Simulation summary

Within r²SCAN+U, PbCrReO6 [#149] is found to have a conduction-band effective mass parallel to the ab plane of 3.8 m0 and an electron effective mass along the c axis of 0.95 m0.

Pt5InGe [#123] was studied in r2SCAN, where its modulus of rigidity equals 70.0 GPa, its Young modulus equals 189 GPa, its Poisson's ratio equals 0.35, its density equals 16.9 g/cm3, its bulk modulus of elasticity equals 211 GPa and its universal anisotropy equals 0.40.

Within r2SCAN, PtGe (platinum monogermanide) [#194] is found to have a CIE L* of 81, an a* value of 0.00, a CIELAB yellow-blue coordinate b* of -2 and a chroma (C*_ab) of 2.

Within r²SCAN+rVV10, Sr3BiP [#221] is found to have an energy above the convex hull of 116 meV atom⁻¹, an E_coh per atom of 3.49 eV per atom, a density of 4.44 g/cm3 and a heat of formation with spin-orbit effects included of -1.091 eV per atom.